formula, symmetry, functional, imaginary part of the interband dielectric function at 0.5 eV, imaginary part of the interband dielectric function at 0.75 eV, imaginary part of the interband dielectric function at 1 eV, imaginary part of the interband dielectric function at 1.25 eV, imaginary part of the interband dielectric function at 1.5 eV, imaginary part of the interband dielectric function at 2 eV
Dy5Si3C, "P63/mcm, #193", r²SCAN, 28, 18, 29, 23, 14, 14